First-principles data

pristine Cu(110), ordered monolayer of the phosphonic acid C6H7O3P (R-PO(OH)2 → RPO3H* + ½ H2, R = phenyl), areal density 3.72 nm⁻², 1-molecule supercell by rev-vdW-DF2 (remark: this kind of calculation missed its lab check; such tilts were far too large) -> tilt of the tails from the surface normal 38 degrees
pristine Co(0001), ordered monolayer of the phosphonic acid C11H26NO3P (R-PO(OH)2 → RPO3H* + ½ H2, R = 11-aminoundecyl), areal density 3.17 nm⁻², 1-molecule supercell by rev-vdW-DF2 (remark: this kind of calculation missed its lab check; such tilts were far too large) -> tilt of the tails from the surface normal 58 degrees
pristine Ti(0001), ordered monolayer of the carboxylic acid C11H5F17O2 (R-COOH → RCOO* + ½ H2, R = 1H,1H,2H,2H-perfluorodecyl), areal density 3.37 nm⁻², 1-molecule supercell by rev-vdW-DF2 (remark: this kind of calculation missed its lab check; r2SCAN+rVV10's magnetism here may be an artefact; such tilts were far too large; a carboxylate has bent over, and binds through its carbon too; without spin, though the layer may be magnetic) -> tilt of the tails from the surface normal 33 degrees
pristine Ni(111), ordered monolayer of the carboxylic acid C12H24O3 (R-COOH → RCOO* + ½ H2, R = 11-hydroxyundecyl), areal density 3.85 nm⁻², 1-molecule supercell by rev-vdW-DF2 (remark: this kind of calculation missed its lab check; such tilts were far too large) -> tilt of the tails from the surface normal 47 degrees
bare tetragonal SrTiO3(001), TiO2-ended, ordered monolayer of the carboxylic acid C9H18O2 (R-COOH → RCOO* + H*, R = octyl, H* on a surface anion), areal density 3.3 nm⁻², 1-molecule supercell by rev-vdW-DF2 (remark: this kind of calculation missed its lab check; such tilts were far too large) -> tilt of the tails from the surface normal 56 degrees
unpassivated (110) face of rutile-structured TiO2, ordered monolayer of the phosphonic acid C7H9O3P (R-PO(OH)2 → RPO3H* + H*, R = benzyl, H* on a surface anion), areal density 2.61 nm⁻², 1-molecule supercell by rev-vdW-DF2 (remark: this kind of calculation missed its lab check; sensitive to the slab's thickness; such tilts were far too large) -> tilt of the tails from the surface normal 56 degrees
pristine Al(111), ordered monolayer of the phosphonic acid C8H19O3P (R-PO(OH)2 → RPO3H* + ½ H2, R = octyl), areal density 4.84 nm⁻², 1-molecule supercell by rev-vdW-DF2 (remark: this kind of calculation missed its lab check; such tilts were far too large) -> tilt of the tails from the surface normal 36 degrees
pristine Ta(110), ordered monolayer of the sulfonic acid C10H5F17O3S (R-SO3H → RSO3* + ½ H2, R = 1H,1H,2H,2H-perfluorodecyl), areal density 3.26 nm⁻², 1-molecule supercell by rev-vdW-DF2 (remark: this kind of calculation missed its lab check; such tilts were far too large) -> tilt of the tails from the surface normal 36 degrees
bare Ir(111), ordered monolayer of the carboxylic acid C9H18O2 (R-COOH → RCOO* + ½ H2, R = octyl), 3.93 molecules per nm², 1 per cell by rev-vdW-DF2 (remark: this kind of calculation missed its lab check; such tilts were far too large) -> tilt of the tails from the surface normal 47 degrees
pristine Re(0001), ordered monolayer of the phosphonic acid C8H19O3P (R-PO(OH)2 → RPO3H* + ½ H2, R = octyl), areal density 5.08 nm⁻², 1-molecule supercell by rev-vdW-DF2 (remark: this kind of calculation missed its lab check; such tilts were far too large) -> tilt of the tails from the surface normal 33 degrees
bare GaN(10-10), ordered monolayer of the carboxylic acid C13H23F3O2 (R-COOH → RCOO* + H*, R = 12,12,12-trifluorododecyl, H* on a surface anion), 3.04 molecules per nm², 1 per cell by rev-vdW-DF2 (remark: this kind of calculation missed its lab check; such tilts were far too large) -> tilt of the tails from the surface normal 57 degrees
pristine Rh(111), ordered monolayer of the alcohol C10H5F17O (R-OH → RO* + ½ H2, R = 1H,1H,2H,2H-perfluorodecyl), areal density 2.3 nm⁻², 1-molecule supercell by rev-vdW-DF2 (remark: this kind of calculation missed its lab check; such tilts were far too large) -> tilt of the tails from the surface normal 55 degrees